{"compound": "amorphous Ga-Zn oxide (Ga:Zn = 1:5)", "system": "Zn atom (bonded to 5 O; 3.23 Å from the defect) at interstitial H (charge -1; as a hydroxyl; nearest metals Zn at 2.3 Å, Zn at 2.4 Å, Zn at 2.6 Å, Ga at 2.6 Å and Zn at 2.6 Å)", "method": "LAK on r2SCAN geometries", "remark": "such values missed their lab check; a learned potential made the glass; metals trap two of the electrons, and in HSE06 such forms are almost never as stable as charge +1; includes a lasting rearrangement of the glass", "C_Q(⁶⁷Zn) [MHz]": -10.2}